Simulation summary

With rev-vdW-DF2, we obtain for rhombohedral TiSeHBr in R3m a hole effective mass m$_h$* harmonically averaged over directions of 0.996 mₑ.
Calculations on chalcopyrite MgSiP$_2$ with r²SCAN yield a hole effective mass m$_h$* harmonically averaged over directions of 0.370 mₑ.
With r²SCAN, we obtain for orthorhombic PdNiTl$_2$Cs$_2$Se$_4$ in Pmn2$_1$ (2 + 2 superlattice) (remark: doubtful) a hole effective mass m$_h$* harmonically averaged over directions of 1.788 mₑ.
With revTPSS, we obtain for YS2 in Immm a hole effective mass m$_h$* harmonically averaged over directions of 0.488 mₑ and a median optical transition energy E$_{med}$ of 5.493 eV.
With optB88-vdW, we obtain for rhombohedral HfZnO$_3$ in R3c a hole effective mass m$_h$* harmonically averaged over directions of 2.396 mₑ.
Calculations on tetragonal Zn$_2$SeS in P$\bar{4}$m2 (4 + 4 superlattice) with HSE yield a hole effective mass m$_h$* harmonically averaged over directions of 0.456 mₑ.
Calculations on cubic perovskite AlLaO$_3$ with rSCAN (remark: doubtful) yield a hole effective mass m$_h$* harmonically averaged over directions of 0.926 mₑ.
With r²SCAN, we obtain for rhombohedral GdKSe$_2$ in R$\bar{3}$m a hole effective mass m$_h$* harmonically averaged over directions of 0.423 mₑ and a largest atomic spin magnetic moment of 6.772 μB.
With HSE, we obtain for delafossite AgScO2 in R-3m a hole effective mass m$_h$* harmonically averaged over directions of 0.716 mₑ.
Calculations on tetragonal PbCaP$_2$ in I$\bar{4}$2d with TASK yield a hole effective mass m$_h$* harmonically averaged over directions of 0.814 mₑ.
With GGA-PBEsol, we obtain for In2NbVO8 in C2/m (2 + 2 superlattice) a hole effective mass m$_h$* harmonically averaged over directions of 1.746 mₑ.
With r²SCAN, we obtain for Zn4TeSSe2 in I-4 (1 + 1 superlattice) a hole effective mass m$_h$* harmonically averaged over directions of 0.292 mₑ.
With r²SCAN, we obtain for SrSnN2 in I-42d a hole effective mass m$_h$* harmonically averaged over directions of 0.739 mₑ.
With WC, we obtain for Ag2InGaO4 in P2/m (1 + 1 superlattice) a hole effective mass m$_h$* harmonically averaged over directions of 0.716 mₑ.
Calculations on rhombohedral SnGeSeTe in R3m with r²SCAN (remark: doubtful) yield a hole effective mass m$_h$* harmonically averaged over directions of 0.187 mₑ.
Calculations on CsScCdS3 in Cmcm with AM05 (remark: doubtful) yield a hole effective mass m$_h$* harmonically averaged over directions of 0.608 mₑ.
With TM, we obtain for monoclinic SnPb$_3$Se$_2$Te$_2$ in Cm (remark: doubtful) a hole effective mass m$_h$* harmonically averaged over directions of 0.173 mₑ.
Calculations on cubic AlIrBe$_4$ in F$\bar{4}$3m with r²SCAN yield a hole effective mass m$_h$* harmonically averaged over directions of 0.268 mₑ and a median optical transition energy E$_{med}$ of 3.885 eV.
With DFT-LDA, we obtain for monoclinic Bi$_2$Ag$_2$Sr$_2$Se$_3$S$_3$ in Pm (1 + 1 superlattice) (remark: doubtful) a hole effective mass m$_h$* harmonically averaged over directions of 1.193 mₑ.
Calculations on triclinic Mo$_2$ZnMnO$_8$ in P$\bar{1}$ (2 + 2 superlattice) with r²SCAN (remark: doubtful) yield a hole effective mass m$_h$* harmonically averaged over directions of 1.560 mₑ.
Calculations on orthorhombic AuCsSeS in Pmc2$_1$ (2 + 2 superlattice) with MS1 (remark: doubtful) yield a hole effective mass m$_h$* harmonically averaged over directions of 1.292 mₑ.
With r²SCAN, we obtain for Mg2ZnCdSSe3 in Cm (1 + 1 superlattice) a hole effective mass m$_h$* harmonically averaged over directions of 0.471 mₑ.
Calculations on monoclinic TiHfGe$_2$O$_8$ in P2/c (2 + 2 superlattice) with r²SCAN yield a hole effective mass m$_h$* harmonically averaged over directions of 3.114 mₑ and a median optical transition energy E$_{med}$ of 7.991 eV.
With GGA-PBEsol, we obtain for tetragonal CaSrNa$_2$Sb$_2$ in P$\bar{4}$m2 (2 + 2 superlattice) (remark: doubtful) a hole effective mass m$_h$* harmonically averaged over directions of 3.247 mₑ.